First-principles data

At the r²SCAN level, PtPdTe2Se2 (Pm) shows a lattice parameter along the a axis of 5.178 Å, a lattice constant b of 3.916 Å and a lattice parameter c of 6.800 Å.
At the r²SCAN level, HgZnS2 (R3m) shows a lattice parameter along the a axis of 3.977 Å, a lattice parameter c of 19.84 Å, a mass per unit volume of 6.050 g/cm3, an average nearest-neighbor distance ⟨d_NN⟩ of 2.388 Å and a mean nearest-neighbour (NN) distance of mercury for a coordination number of 4 of 2.535 Å.
According to r²SCAN, an Al-on-Zn substitution in Hg3Zn3Se3Te2S (P31m) (1-in-9 replacement) has a lattice parameter along the a axis of 7.363 Å, a lattice parameter c of 7.045 Å, an average bond length at the dopant site (4 nearest neighbors) of 2.513 Å and a volume change per atom of 1.280 %.
At the r²SCAN+D3(BJ) level, ZrSn2S6 (C2/m) shows a lattice parameter along the a axis of 13.37 Å, a lattice constant b of 3.657 Å, a lattice parameter c of 8.792 Å, a mass per unit volume of 4.167 g/cm3, an average nearest-neighbor distance ⟨d_NN⟩ of 2.559 Å and a conventional unit cell angle β of 105.0 deg.